DFT results

clausthalite (PbSe), p-type conduction
functional: HSE06 with spin–orbit coupling
Seebeck coefficient at room temperature and a carrier concentration of 1e+18 cm⁻³: 249 uV/K
Seebeck coefficient at room temperature and a carrier concentration of 1e+19 cm⁻³: 115 uV/K
Seebeck coefficient at room temperature and a carrier concentration of 1e+20 cm⁻³: 53 uV/K

Ti2GeO6 (space group Ibam), electrons
functional: r2SCAN with spin–orbit coupling
Seebeck coefficient at room temperature and a carrier concentration of 1e+18 cm⁻³: -638 uV/K
Seebeck coefficient at room temperature and a carrier concentration of 1e+19 cm⁻³: -441 uV/K
Seebeck coefficient at room temperature and a carrier concentration of 1e+20 cm⁻³: -255 uV/K
Seebeck coefficient at room temperature and a carrier concentration of 1e+21 cm⁻³: -128 uV/K

BTe (space group #166), p-type conduction
functional: r2SCAN with spin–orbit coupling
Seebeck coefficient at room temperature and a carrier concentration of 1e+18 cm⁻³: 415 uV/K
Seebeck coefficient at room temperature and a carrier concentration of 1e+19 cm⁻³: 227 uV/K
Seebeck coefficient at room temperature and a carrier concentration of 1e+20 cm⁻³: 102 uV/K
Seebeck coefficient at room temperature and a carrier concentration of 1e+21 cm⁻³: 22 uV/K

LiTiO(PO4) (space group Pnma), electrons
functional: HSE06 with spin–orbit coupling
remark: The electrons are so heavy that they may hop rather than move in bands, which the calculation assumes
Seebeck coefficient at room temperature and a carrier concentration of 1e+18 cm⁻³: -795 uV/K
Seebeck coefficient at room temperature and a carrier concentration of 1e+19 cm⁻³: -596 uV/K
Seebeck coefficient at room temperature and a carrier concentration of 1e+20 cm⁻³: -398 uV/K
Seebeck coefficient at room temperature and a carrier concentration of 1e+21 cm⁻³: -200 uV/K

KCu2NbS4 (space group #40), p-type conduction
functional: HSE06 with spin–orbit coupling
Seebeck coefficient at room temperature and a carrier concentration of 1e+18 cm⁻³: 620 uV/K
Seebeck coefficient at room temperature and a carrier concentration of 1e+19 cm⁻³: 423 uV/K
Seebeck coefficient at room temperature and a carrier concentration of 1e+20 cm⁻³: 235 uV/K
Seebeck coefficient at room temperature and a carrier concentration of 1e+21 cm⁻³: 90 uV/K

CsSmO2 (space group #194), n-type carriers
functional: hybrid DFT (HSE06)
Seebeck coefficient at room temperature and a carrier concentration of 1e+18 cm⁻³: -513 uV/K
Seebeck coefficient at room temperature and a carrier concentration of 1e+19 cm⁻³: -317 uV/K
Seebeck coefficient at room temperature and a carrier concentration of 1e+20 cm⁻³: -139 uV/K
Seebeck coefficient at room temperature and a carrier concentration of 1e+21 cm⁻³: -35 uV/K

Ag2ZnSnTe2S2 (space group #42), p-type conduction
functional: HSE06 with spin–orbit coupling
Seebeck coefficient at room temperature and a carrier concentration of 1e+18 cm⁻³: 529 uV/K
Seebeck coefficient at room temperature and a carrier concentration of 1e+19 cm⁻³: 352 uV/K
Seebeck coefficient at room temperature and a carrier concentration of 1e+20 cm⁻³: 188 uV/K
Seebeck coefficient at room temperature and a carrier concentration of 1e+21 cm⁻³: 52 uV/K

Ca2HfO4 (space group #55), p-type conduction
functional: r2SCAN with spin–orbit coupling
Seebeck coefficient at room temperature and a carrier concentration of 1e+18 cm⁻³: 670 uV/K
Seebeck coefficient at room temperature and a carrier concentration of 1e+19 cm⁻³: 472 uV/K
Seebeck coefficient at room temperature and a carrier concentration of 1e+20 cm⁻³: 280 uV/K
Seebeck coefficient at room temperature and a carrier concentration of 1e+21 cm⁻³: 114 uV/K

AgGaGeSe4 (space group #82), n-type carriers
functional: HSE06 with spin–orbit coupling
Seebeck coefficient at room temperature and a carrier concentration of 1e+18 cm⁻³: -303 uV/K
Seebeck coefficient at room temperature and a carrier concentration of 1e+19 cm⁻³: -129 uV/K
Seebeck coefficient at room temperature and a carrier concentration of 1e+20 cm⁻³: -63 uV/K
Seebeck coefficient at room temperature and a carrier concentration of 1e+21 cm⁻³: -44 uV/K

Rh2(SO4)3 (space group #148), p-type conduction
functional: r2SCAN with spin–orbit coupling
remark: The holes are so heavy that they may hop rather than move in bands, which the calculation assumes
Seebeck coefficient at room temperature and a carrier concentration of 1e+18 cm⁻³: 792 uV/K
Seebeck coefficient at room temperature and a carrier concentration of 1e+19 cm⁻³: 593 uV/K
Seebeck coefficient at room temperature and a carrier concentration of 1e+20 cm⁻³: 395 uV/K
Seebeck coefficient at room temperature and a carrier concentration of 1e+21 cm⁻³: 195 uV/K

RbCuPdSe5 (space group P21/m), electrons
functional: r2SCAN with spin–orbit coupling
remark: The undoped crystal's own electrons and holes change the coefficient by 10 μV/K or more up to 10¹⁸ per cm³ at 900 K, and the second set's often at heavier doping and lower temperature too. Those values hang on the gap, and on giving electrons and holes the same relaxation time. r2SCAN usually makes a gap too narrow. HSE06 gives these bands a gap of 1.75 eV
Seebeck coefficient at room temperature and a carrier concentration of 1e+18 cm⁻³: -569 uV/K
Seebeck coefficient at room temperature and a carrier concentration of 1e+19 cm⁻³: -371 uV/K
Seebeck coefficient at room temperature and a carrier concentration of 1e+20 cm⁻³: -180 uV/K
Seebeck coefficient at room temperature and a carrier concentration of 1e+21 cm⁻³: -48 uV/K

BeCN2 (space group #122), p-type conduction
functional: HSE06 with spin–orbit coupling
Seebeck coefficient at room temperature and a carrier concentration of 1e+18 cm⁻³: 695 uV/K
Seebeck coefficient at room temperature and a carrier concentration of 1e+19 cm⁻³: 496 uV/K
Seebeck coefficient at room temperature and a carrier concentration of 1e+20 cm⁻³: 299 uV/K
Seebeck coefficient at room temperature and a carrier concentration of 1e+21 cm⁻³: 113 uV/K